Formula  Space group  Method  Result
Ba2GeSb4S10  P42/mbc  r2SCAN+rVV10  VBM-referenced center of mass of the occupied Sb 5s partial DOS -8.25 eV; Sb 5p electron count per atom (filled states) 2.4; S 3p electron count per atom (filled states) 4.8; VBM-referenced center of mass of the occupied S 3p partial DOS -2.40 eV
Ga4RuNi2Sr  No. 166  DFT-r2SCAN  Ni 3d electron count per atom (filled states) 8.9; Ni 3d-band center vs. E_F (occupied states) -1.97 eV; Ru 4d electron count per atom (filled states) 7.5; Ru 4d-band center vs. E_F (occupied states) -2.56 eV; Ga 4s electron count per atom (filled states) 1.2; Ga 4s-band center vs. E_F (occupied states) -6.75 eV
MnBiAg2S4  No. 31  DFT-r2SCAN  atomic volume 24 Å3/atom
VScSb  No. 62  DFT-r2SCAN  atomic volume 20 Å3/atom
Ba2CdS2I2  I4/mmm  r2SCAN with spin–orbit coupling  spin splitting ΔE_VB 0.00 meV; spin-splitting parameter α of the valence band 0.00 eV Å; conduction band spin-splitting energy 0.00 meV; k-linear conduction-band spin-splitting coefficient 0.00 eV Å
InAl2N3  Cmc21  DFT-r2SCAN  bulk-to-shear modulus ratio 1.80; v_l 8.12 km s⁻¹; transverse sound velocity 4.59 km s⁻¹; average elastic wave velocity v_m 5.10 km s⁻¹; Debye temperature 666 K; minimum lattice thermal conductivity 1.9 W/m-K
AuFr2SbCl6  No. 225  DFT-HSE06  calculated E_g 0.9 eV
Ga7Fe9O24  No. 1  r2SCAN+U shifted to the HSE06 gap  refractive index at 33° from [001] at a wavelength of 589 nm 2.15; refractive index at 589 nm for light polarized at 34° to b 2.20; n(589 nm) at 11° from the a axis 2.22
NiFe5Ti6  No. 65  DFT-r2SCAN  saturation magnetization 0.15 T; spin polarisation at the Fermi level 45 %
Pd4YSi  No. 65  DFT-r2SCAN  single-crystal elastic constant C11 216 GPa; single-crystal elastic constant C12 110 GPa; single-crystal elastic constant C13 112 GPa; single-crystal elastic constant C22 242 GPa; single-crystal elastic constant C23 122 GPa; single-crystal elastic constant C33 257 GPa
Na4SeS  No. 141  DFT-HSE06  calculated E_g 3.3 eV
Fe2HfSn  Fm-3m  DFT-r2SCAN  average atomic basin volume of iron from Bader analysis 14.5 Å³; average atomic basin volume of hafnium from Bader analysis 14.1 Å³; average atomic basin volume of tin from Bader analysis 19.4 Å³
VBe12  I4/mmm  DFT-r2SCAN  ε″ (interband, 0.5 eV) 46; ε″ (interband, 0.75 eV) 48; ε″ (interband, 1 eV) 32; ε″ (interband, 1.25 eV) 25; ε″ (interband, 1.5 eV) 19; ε″ (interband, 2 eV) 16
V5As3  No. 62  DFT-r2SCAN  V–As nearest-neighbor distance 2.50 angstrom
Ga6MgCa  No. 25  DFT-r2SCAN  absorption cross section per unit volume of a small sphere in water from 400 to 700 nm 8.5 μm²/μm³; absorption cross section per unit volume of a small sphere in water from 700 to 1350 nm 2.9 μm²/μm³
HgCdTe2  Pbcn  r2SCAN+rVV10 shifted to the HSE06 gap  calculated offset of the absorption onset above the band gap 0.62 eV; absorption threshold for vertical transitions at α = 10 μm⁻¹ 2.56 eV; direct optical absorption coefficient α at λ = 589 nm 0.94 per μm; η_max of an ideal 0.5 μm thick solar cell (direct transitions only) 16.5 %